{"formula": "Cd₄HgS₅", "sg": "No. 156", "case": "ordering with P3m1 symmetry, 10% of pairs unlike", "xc": "HSE06@PBE", "calculated band gap [eV]": 1.34}
{"formula": "HgSb₄", "sg": "No. 14", "xc": "GGA-PBE", "Hill-averaged shear modulus G_H [GPa]": 8.71, "aggregate Young's modulus Y (VRH) [GPa]": 22.64, "Poisson's ratio from the Hill-averaged bulk and shear moduli": 0.299, "longitudinal wave velocity of the polycrystalline aggregate [km s⁻¹]": 2.143, "speed of sound (shear waves, polycrystal) [km s⁻¹]": 1.147}